Calculated properties

Within rev-vdW-DF2, Ru(CO)5 adsorbed on O-precovered Ru(0001) with 5.0 O atoms per nm² (lateral cell area: 1.59 nm²) (remark: this method missed its lab check on clean surfaces; a ligand is bound by another atom than usual; an adsorbed state may be short-lived; it may split as it lands) is found to have a change in adsorption energy from the clean surface (positive if weaker) of 0.88 eV. Silicon substituting for hafnium complexed with tin substituting for hafnium in monoclinic HfO2 (charge +1, spin 1/2, about C1 symmetry, nucleus: Hf with 7 O at 2.02 to 2.28 Å, 2.15 Å from the atom with the most spin) was studied in DD-PBE0 on HSE06 geometries, where its net spin on the atom (in its Voronoi cell) equals -0.004 electrons. Within PBEsol, W diffusion along the Σ9 (114)[1-10] symmetric tilt grain boundary in bcc Mo (remark: the same calculation in r2SCAN missed its lab check) is found to have an energy of the substitutional W above the most stable state of W there of 0.00 eV, an energy of the pair of substitutional W and a vacancy on Mo sites above the most stable state of W there of 1.63 eV and an energy of the W interstitial or interstitialcy above the most stable state of W there of 1.56 eV. Within r²SCAN, CdS (P63mc) (wurtzite structure, in shear on (10-10) along [-12-10], other stresses relaxed) is found to have a volume change (at 1.4% shear strain) of 0.0 %, a volume change (at 3.5% shear strain) of -0.1 %, a volume change (at 7% shear strain) of -0.3 %, a volume change (at 10.5% shear strain) of -0.6 %, a volume change (at 14% shear strain) of -1.2 % and a volume change (at 17.5% shear strain) of -1.9 %. rutile TiO2 with 3 Sb for Ti and 1 Li for Ti in 16 formula units (lowest arrangement found, stress-free, space group C2) was studied in r²SCAN+rVV10 (remark: not checked against measurements; the rutile cell can't hold a distortion that may lower it), where its effective coordination number of Sb equals 6, its largest displacement of Sb from its ideal site equals 0.05 Å, its mean bond length of Li equals 2.059 Å, its shortest bond of Li equals 2.058 Å, its effective coordination number of Li equals 6 and its largest displacement of Li from its ideal site equals 0.02 Å. Niobium diffusion by exchange with a vacancy in Ru2Al3 (I4/mmm) (Nb on an Ru site next to an Ru vacancy, the lowest-energy complex having Nb shifted to Al's site, μ limits set by elemental references or spontaneous vacancies, other phases excluded) was studied in PBEsol on r²SCAN geometries (remark: the same calculation in r2SCAN missed its lab check; an upper bound; diffusion in real samples may be far faster), where its activation energy of diffusion with equilibrium vacancies (Ru-rich) equals 5.41 eV and its activation energy of diffusion with equilibrium vacancies (Al-rich) equals 3.73 eV. Sulfur substituting for arsenic complexed with a vacant gallium site in cubic GaAs (charge 0, spin 1, about Cs symmetry, nucleus: As with 3 Ga at 2.44 to 2.46 Å, with the most spin, mean of 2 alike) was studied in HSE06 (remark: the ground state is unsure; the isotropic part lacks core polarization; in a test radical the isotropic part was over 25% off the all-electron value), where its principal ⁷⁵As hyperfine value (smallest in size) equals 124 MHz, its principal ⁷⁵As hyperfine value (middle in size) equals 128 MHz and its principal ⁷⁵As hyperfine value (largest in size) equals 344 MHz. the sublimation 1/2 Li2(C11H25N2Si)2(s) → LiC11H25N2Si(g) (C11H25N2Si has SMILES CC(C)[N-][Si](C)(C)CN1CCCCC1) (molecular crystal, space group C2/c, Z = 2 in the primitive cell) was studied in PBE0-D4//rev-vdW-DF2 (remark: the same calculation in rev-vdW-DF2 missed its lab check on differences between like compounds), where its static sublimation energy (no vibrations) equals 157.0 kJ/mol and its sublimation enthalpy at 298 K (estimated as the static energy minus 2RT) equals 152.1 kJ/mol. Within LDA, polar orthorhombic (Pca21) HfO2 with Gd on 6.25% of the cation sites and compensating vacancies on 1.56% of the O sites (clamped to the polar phase's (001) plane at +1% biaxial strain, in its own lowest orientation, one quasi-random Hf30Gd2O63 cell) (remark: not checked against measurements) is found to have an energy relative to the polar Pca21 film of -5.4 meV per formula unit. Within HSE06-D3(BJ)//r²SCAN+rVV10, the etch step CCl4(g) → CCl3 (on 1 Si) + Cl (on 1 Si) (CCl4 breaking its C-Cl bond) on bare Si(111)-(2×2) with adatoms and rest atoms (A = 1.54 nm² per surface cell) (remark: not checked against measurements) is found to have an adsorption energy before reaction (negative if bound) of -0.71 eV and a reaction energy (from the separated reactants to the product) of -3.88 eV. the reaction CH2CH* → C2H2* + H* on Co/Si-terminated CoSi2(110) was studied in optB88-vdW//rev-vdW-DF2 (remark: the same calculation in rev-vdW-DF2 missed its lab check), where its activation barrier from the adsorbed reactant equals 0.81 eV. Within transition-state theory with Eckart tunneling on ωB97M-V//ωB97X-D3(BJ), the homogeneous gas-phase protolytic reaction between Ta(OH)Br4 and H2O producing Ta(OH)2Br3 and HBr (remark: this method missed its lab check on rates) is found to have a log10 of the rate constant in cm³ molecule⁻¹ s⁻¹ (100 °C, high-pressure limit) of -14.2, a log10 of the rate constant in cm³ molecule⁻¹ s⁻¹ (200 °C, high-pressure limit) of -14.1, a log10 of the rate constant in cm³ molecule⁻¹ s⁻¹ (300 °C, high-pressure limit) of -14.0 and a log10 of the rate constant in cm³ molecule⁻¹ s⁻¹ (400 °C, high-pressure limit) of -13.9. Within HISS, the arsenic vacancy with an added hydrogen atom near the interface of Al2O3 deposited on cation-terminated In0.5Ga0.5As(001) (In0.5Ga0.5As side, 2.0 Å from interface 1, i.e. the upper (001) face of In0.5Ga0.5As with cation termination meeting Al2O3) (remark: one site in one model; includes a wider rearrangement of the stack; not checked against measurements) is found to have a binding energy (positive if bound) relative to a free H atom (charge 0 before and after) of 2.61 eV, a binding energy (positive if bound) relative to a free H atom (Fermi level at mid-gap of In0.5Ga0.5As) of 2.11 eV and a binding energy (positive if bound) relative to a free H atom (Fermi level at the CBM of In0.5Ga0.5As) of 2.52 eV. Beryllium substituting for gallium complexed with sulfur substituting for oxygen in β-Ga2O3 (q = +3, sites: O (4 Ga at 1.87–2.07 Å) and Ga (6 O at 1.94–2.07 Å)) was studied in r²SCAN (remark: such values missed their lab check), where its initial-state O 1s binding-energy shift from the perfect crystal (one atom 3.9 Å from the defect's centre) equals 0.97 eV. Within TASK, an As vacancy near the interface of pseudomorphic In0.5Ga0.5As on InP(001) (3.7 Å into In0.5Ga0.5As from interface no. 1, site having 2 Ga and 2 In atoms as bonding partners) (remark: one site in one model; one charge is only metastable; the defect moves or rebonds away from this site; not converged with the cell's size; the same calculation in HSE06 missed its lab check) is found to have a transition level above valence band of In0.5Ga0.5As (-1/-3) of 1.02 eV and a transition level above valence band of In0.5Ga0.5As (-2/-3) of 0.90 eV. Within r²SCAN, interstitial hydrogen in amorphous indium silicon zinc oxide (In:Si:Zn = 3:1:2) (remark: a learned potential made the glass; not checked against measurements; the RPA puts such levels lower in energy) is found to have a standard deviation over sites of the transition level (+1/-1, counting only the hydride at -1) of 0.28 eV.